Simulation summary

adsorbed molybdenum cluster of 4 atoms on single-layer MoTe2, lowest form found, unreacted with the surface / r2SCAN+rVV10 (remark: this method missed its lab check; rests on an intact structure that is metastable against reacting with the surface) / energy required to break up into separate 2- and 2-atom clusters on the surface: 2.39 eV
zinc blende InP, point defect Mn_{In}, charge -1, spin 5/2, about Td symmetry, nucleus: In with 4 P at 2.54 to 2.57 Å, 4.14 Å from the atom with the most spin, mean of 12 alike / PBEsol on HSE06 geometries / Voronoi spin population of the atom: 0.016 electrons
underdense amorphous InGaZnO4 of density 5.53 g/cm³, O atom (neighbours Zn at 1.87 Å (which has 3 O), Ga at 1.88 Å (4 O), In at 2.01 Å (5 O); 4.05 Å from the defect) at an O vacancy holding one H (charge 0; as H on metal; the missing O was bonded to 2 In, 1 Ga and 1 Zn; nearest metals Ga at 1.8 Å, In at 2.0 Å, In at 2.5 Å, Zn at 2.6 Å and In at 3.2 Å) / LAK on r2SCAN geometries (remark: not checked against measurements; a learned potential made the glass; this form is never the stable one in HSE06) / ¹⁷O Fermi contact term: -44.7 MHz / smallest-magnitude ¹⁷O A-tensor principal component: -31.9 MHz / intermediate-magnitude principal value of the ¹⁷O hyperfine tensor: -32.5 MHz / oxygen-17 principal hyperfine parameter A of largest magnitude: -69.8 MHz
clean (010) face of orthorhombic NiSi (Pnma, shortest axis b), Ta atom (in F4Ta; bonded to 4 F, and to Si of the surface) of reacted TaF5 (split into F4Ta (on Si) and F (on Si)), coverage 0.89 per nm² / r2SCAN ΔSCF on r2SCAN+rVV10 geometries (remark: its lab check passed, but had no case like this; the thin slab distorts; the surface is metastable, as it has a lower form; its calibration, in a metal, may not carry over; other products may be lower; less sure for a transition metal in a compound) / binding energy of the Ta 4f7/2 photoemission line (zero at the Fermi level, calibrated using one measured line): 25.41 eV
interstitial F atom beneath the Al3Ti(110) surface with Al termination, the most weakly bound atom of an adsorbed layer of 5.7 F atoms/nm² (4 per cell), with the others left on the surface, most stable site 2.15 to 5 Å deep / rev-vdW-DF2 (remark: this method missed its lab check on pure metals) / E − E(F on surface): 2.41 eV
B4 ZnO, N_{O}-Na_{Zn} associate, charge -1, spin 1/2, about C3v symmetry, nucleus: O with 4 Zn at 1.96 to 1.99 Å, 3.29 Å from the atom with the most spin, mean of 6 alike / HSE / ¹⁷O principal hyperfine coupling constant (smallest in magnitude): 1.42 MHz / intermediate-magnitude principal value of the ¹⁷O hyperfine tensor: 1.94 MHz / oxygen-17 hyperfine interaction tensor eigenvalue farthest from zero: 2.07 MHz / core spin-polarisation contribution to A_iso(¹⁷O): -0.09 MHz
rhombohedral AlLaO3, point defect Mn_{Al}, in its lowest form at each charge / HSE (remark: rough, as the host's stress is far from linear; the supercell may bias an open shell's anisotropy; not checked against measurements) / formation energy shift per percent of tensile biaxial (001) strain, q = -1, at E_F = E_V: -288 meV/% / slope of defect formation energy vs. tensile strain, uniaxial stress along [100], charge -1, Fermi level at the valence band edge: -63 meV/%
single Cs atom on free-standing ML 1H-WSe2 with a pair of nearest-neighbour vacant Se columns, at the transition state for passing through / r2SCAN+rVV10 / energy penalty for distorting the sheet: 1.43 eV
3C-SiC (F-43m), Al on Si's site next to C on Si's site, 3C polytype, charge 0, spin 1/2, about Cs symmetry, nucleus: Al with 4 C at 1.95 to 2.19 Å, part of the defect, 2.19 Å from the atom with the most spin / HSE (remark: the isotropic part lacks core polarization) / ²⁷Al isotropic hyperfine coupling constant: -44.4 MHz / b(²⁷Al) = (A_∥ − A_iso)/2: 13.0 MHz
HfS2 (P-3m1, no. 164), 1T polytype, in tension along [2-1-10], other stresses relaxed / rev-vdW-DF2 (remark: not checked against measurements; in r2SCAN+rVV10 an instability sets in before the peak) / ε_eng at peak tensile stress: 23.8 %
the first intermediate in the aqueous cleavage of the Si-Si bond of SiF2-Si on an edge of a ten-atom cage cut from silicon and capped with H, as on a (100) face (a cluster model of silicon) by F⁻ with NH4⁺, 3 further explicit waters, etchant at 1 mol/L, its parts already together, associative path; at this point: adduct / ωB97M-V/SMD//B3LYP-D4 / Wiberg bond order between the central Si and the leaving Si: 0.90 / IAO partial charge of the central Si: 1.24 e / leaving-silicon IAO charge: -0.04 e
fluorine-terminated m-ZrO2(-111) with a F surface density of 18.0 nm⁻², reaction Zr(CF3COO)2* + 2 F* → Zr vacancy + ZrF2(CF3COO)2(g) at a top Zr atom (originally bonded to 6 F; already out on the surface, 6.4 Å from its lattice site), in a rebuilt form of the surface, 1.33 nm² cell / HSE06-D3(BJ)//r2SCAN+rVV10 (remark: not checked against measurements; the surface has many rebuilt forms, and lower ones may exist; the surface is metastable, as it has a lower form) / etch product desorption energy: 3.64 eV
post-reactive complex for InF3 + SnCl4 → InClF2 + SnCl3F (ligand exchange, gas phase), singlet / r2SCAN-D4//ωB97X-D3(BJ) (remark: not checked against measurements) / enthalpy relative to the separated reactants at 298 K: -150.5 kJ/mol
Si(110), with one F on each top Si atom, etch step (*Si)(*SiF)2SiF + H2O(g) → (*Si)(*SiF)2Si(OH) + HF(g) (H2O replacing F), 1.25 nm² cell / HSE06-D3(BJ)//r2SCAN+rVV10 (remark: not checked against measurements) / binding energy of the reactant to the surface (negative if bound): -0.31 eV / ΔE (separated reactants → separated products): 0.16 eV / reaction energy from separated reactants to adsorbed products: 0.44 eV
clean Cu(111) surface, N atom (bonded to 2 C and Si) of intact adsorbed SiH2(NEt2)2, coverage 0.67 per nm² / r2SCAN ΔSCF on r2SCAN+rVV10 geometries (remark: its lab check passed, but had no case like this) / binding energy of the N 1s photoemission line (zero at the Fermi level, calibrated using one measured line): 398.30 eV
*NH2 + *O → *NH + *OH on Ir(100) / RPBE//rev-vdW-DF2 (remark: not checked against measurements) / reaction energy relative to isolated adsorbed species, without coadsorbate interactions: 0.23 eV
wurtzite-structure ZnO with 8.33% of its cation sites occupied by Be, (0001) film at -3% biaxial strain, one quasi-random Zn44Be4O48 cell, lowest unconstrained path found for polarization reversal in 48 formula units / GGA-PBEsol (remark: not checked against measurements) / energy barrier for polarization reversal: 66.9 meV per formula unit
ZrSi2 (Cmcm), dissolved Pt, rich limits set by the pure elements or spontaneous vacancies, ignoring other compounds / PBEsol on r2SCAN geometries (remark: the same calculation in r2SCAN missed its lab check; this route is in doubt) / activation energy for Zr-vacancy-mediated diffusion at equilibrium under Zr-rich conditions, referenced to the most stable site: 11.67 eV / activation energy for Zr-vacancy-mediated diffusion at equilibrium under Si-rich conditions, referenced to the most stable site: 5.97 eV
clean W(110) surface, band of the C-C stretch of CH3 bonded to C (mixed with the wag of CH2 bonded to C and Ru; rock of CH2 bonded to C and Ru; the higher in wavenumber of 2 such; one mode per cell) at the reacting site after the step Ru(dmbd)(CO)3 → Ru(dmbd)(CO)2* + CO* (dmbd = 2,3-dimethylbutadiene), 1.1 nm² cell / GGA-PBEsol (remark: the product may have lower forms) / mean bond length ⟨r⟩ of the stretching bonds: 1.494 Å
wurtzite GaN, Li_{Ga}-Sc_{Ga} associate, charge -2, atom: N with 2 Ga at 1.87 Å, 1 Sc at 1.98 Å and 1 Li at 2.04 Å, 2.0 Å from the defect / PBEsol ΔSCF on r2SCAN geometries (remark: such values missed their lab check) / change in nitrogen 1s binding energy from its perfect-crystal value: -2.11 eV
rutile GeO2 (P42/mnm, no. 136), point defect Co_{Ge}, charge -2, spin 3/2, about D2h symmetry, nucleus: Co with 6 O at 2.01 Å, part of the defect and with the most spin / r2SCAN on HSE06 geometries (remark: transition-metal guests' couplings missed their lab check; the orbital term is left out, and may be large; in a test radical the isotropic part was over 25% off the all-electron value) / ⁵⁹Co Fermi contact coupling constant: -150 MHz / ⁵⁹Co dipolar hyperfine term A_dip (A_∥ = A_iso + 2A_dip): -30.7 MHz
aminated m-HfO2(001) with 3.8 bridging NH2/nm² and 3.8 bridging OH/nm², O atom (bonded to C, and to Hf of the surface; accepting an H bond from N) of intact adsorbed HCOOH, coverage 0.95 per nm² / HSE06 ΔSCF on r2SCAN+rVV10 geometries (remark: not checked against measurements; the surface is metastable, as it has a lower form; at best metastable, as a reacted form is lower; less sure, as electrons probably drifted into a level that the hole pulls down) / O 1s core-electron binding energy shift (ΔCEBE) relative to O bound to C in an isolated HCOOH molecule: -1.09 eV
the reactant complex of the gas-phase oxidative addition Ir(C2H4)(acac) + HI → IrH(C2H4)(acac)I, singlet; acac: acetylacetonate / ωB97X-D3(BJ) / molar entropy at 298 K and 1 bar referenced to the isolated reactants: -143.5 J/(mol K) / Hirshfeld charge of the first reactant fragment: -0.24 e
substitutional Li on the Ta site in amorphous Ni50Ta50, mean over sites / r²SCAN (remark: not checked against measurements; a learned potential made the glass; only 2 sites gave a value) / substitution energy relative to bulk Li and bulk Ta: 0.63 eV